| Formula | Symmetry | Case | Functional | Remark | Result |
|---|---|---|---|---|---|
| β-strontium hafnium sulfide | - | (100) slab, slab: large | the study of adsorption in HSE06 (starting from r2SCAN+rVV10's structures) | - | HSE06 adsorption energy of CO -0.54 eV |
| Li8Th3HfTe12 | C2 | (001) surface, slab: large | the study of adsorption in HSE06 (starting from r2SCAN's structures) | - | HSE06 adsorption energy of CO -0.76 eV |
| PbBiCu3O4 | P2/c | (100) surface, slab: large | the study of adsorption in HSE06 (starting from r2SCAN's structures) | - | HSE06 adsorption energy of CO -0.29 eV |
| HfCuCsSe3 | P21/m, monoclinic | (100) slab, slab: large | the study of adsorption in HSE06 (starting from r2SCAN+rVV10's structures) | - | HSE06 adsorption energy of CO -0.12 eV |
| Au3YSm2Sb4 | Cc, monoclinic | (010) slab | the study of adsorption in HSE06 (starting from r2SCAN's structures) | - | HSE06 adsorption energy of CO -0.60 eV |
| Zr9Na2O6N6 | C2/m, monoclinic | (001) slab | the study of adsorption in HSE06 (starting from r2SCAN's structures) | - | HSE06 adsorption energy of CO -0.26 eV |
| ReCuNaCl6 | P21, monoclinic | (001) slab, slab: large | the study of adsorption in HSE06 (starting from r2SCAN+rVV10's structures) | - | HSE06 adsorption energy of CO -0.69 eV |
| Ag2ZnSiS4 | Pc | (010) surface | the study of adsorption in HSE06 (starting from r2SCAN's structures) | - | HSE06 adsorption energy of CO -0.20 eV |
| ZnCuAgSiS4 | Pc, monoclinic | (010) slab | the study of adsorption in HSE06 (starting from r2SCAN's structures) | - | HSE06 adsorption energy of CO -0.49 eV |
| Sc2ZnSe4 | Pnma, orthorhombic | (101) slab, slab: large | the study of adsorption in HSE06 (starting from r2SCAN's structures) | - | HSE06 adsorption energy of CO -0.45 eV |
| RhAlF6 | P21/c, monoclinic | (011) slab | the study of adsorption in HSE06 (starting from r2SCAN's structures) | - | HSE06 adsorption energy of CO -2.29 eV |
| AlAg2NaF6 | P21/c, monoclinic | (001) slab, slab: large | the study of adsorption in HSE06 (starting from r2SCAN+rVV10's structures) | - | HSE06 adsorption energy of CO -0.61 eV |
| GaCuGeTe4 | I-4, tetragonal | (100) slab, slab: large | the study of adsorption in HSE06 (starting from r2SCAN+rVV10's structures) | - | HSE06 adsorption energy of CO -0.59 eV |
| AgMg3PdP3O12 | C2/c, monoclinic | (010) slab | the study of adsorption in HSE06 (starting from r2SCAN+rVV10's structures) | - | HSE06 adsorption energy of CO -0.26 eV |
| Li2PaCl6 | P-31c | (0001) surface, slab: large | the study of adsorption in HSE06 (starting from r2SCAN+rVV10's structures) | - | HSE06 adsorption energy of CO -0.09 eV |
| In2Ba3O6 | I4/mmm, tetragonal | (001) slab, slab: large | the study of adsorption in HSE06 (starting from r2SCAN's structures) | - | HSE06 adsorption energy of CO -0.61 eV |
| Nb3F7 | I4/mmm, tetragonal | (001) slab, slab: large | the study of adsorption in HSE06 (starting from r2SCAN+rVV10's structures) | - | HSE06 adsorption energy of CO -0.50 eV |
| CuAgLa2O2Se2 | Pccm, orthorhombic | (121) slab, slab: large | the study of adsorption in HSE06 (starting from r2SCAN's structures) | - | HSE06 adsorption energy of CO -0.40 eV |
| Ca2HfP2Se | P-3m1 | (01-12) surface, slab: large | the study of adsorption in HSE06 (starting from r2SCAN's structures) | - | HSE06 adsorption energy of CO -0.68 eV |
| chalcopyrite silver aluminum telluride | - | (110) slab, slab: large | the study of adsorption in HSE06 (starting from r2SCAN+rVV10's structures) | - | HSE06 adsorption energy of CO -0.40 eV |
| LiAgMg2PdP2O12S | C2/c, monoclinic | (110) slab, slab: large | the study of adsorption in HSE06 (starting from r2SCAN+rVV10's structures) | - | HSE06 adsorption energy of CO -0.95 eV |
| Nb3I7 | Cmce, orthorhombic | (010) slab, slab: large | the study of adsorption in HSE06 (starting from r2SCAN+rVV10's structures) | - | HSE06 adsorption energy of CO -0.55 eV |
| LiTaO3 (lithium tantalate) | Pnma, orthorhombic | (011) slab | the study of adsorption in HSE06 (starting from r2SCAN's structures) | - | HSE06 adsorption energy of CO -0.32 eV |
| Ga10Ru12Ta3Ge | Amm2, orthorhombic | (001) slab | the study of adsorption in HSE06 (starting from r2SCAN's structures) | on one of two sides that nearly tie | HSE06 adsorption energy of CO -0.22 eV; atomic hydrogen adsorption energy minus CO adsorption energy with the HSE06 hybrid functional -0.35 eV |
| CuTaO3 | R-3 | (0001) surface, slab: large | the study of adsorption in HSE06 (starting from r2SCAN's structures) | - | HSE06 adsorption energy of CO -1.02 eV |
| In2SrBa2O6 | I4/mmm, tetragonal | (001) slab, slab: large | the study of adsorption in HSE06 (starting from r2SCAN's structures) | - | HSE06 adsorption energy of CO -0.63 eV |
| TlSc3S5 | P21/m | (100) surface | the study of adsorption in HSE06 (starting from r2SCAN+rVV10's structures) | - | HSE06 adsorption energy of CO -0.42 eV |
| Ga2BeSe4 | Pmn21, orthorhombic | (010) slab | the study of adsorption in HSE06 (starting from r2SCAN+rVV10's structures) | - | HSE06 adsorption energy of CO -0.49 eV |
| ScNaTe2 | R-3m, rhombohedral | (10-14) slab, slab: large | the study of adsorption in HSE06 (starting from r2SCAN+rVV10's structures) | - | HSE06 adsorption energy of CO -0.57 eV |
| CuZn4AlS6 | C222 | (101) surface | the study of adsorption in HSE06 (starting from r2SCAN's structures) | - | HSE06 adsorption energy of CO -0.55 eV |
| Ag2BaSiSe4 | I-42m, tetragonal | (100) slab, slab: large | the study of adsorption in HSE06 (starting from r2SCAN's structures) | - | HSE06 adsorption energy of CO -0.21 eV |
| SnPdTh | F-43m, cubic | (100) slab, slab: large | the study of adsorption in HSE06 (starting from r2SCAN's structures) | at this coverage | HSE06 adsorption energy of CO -1.20 eV |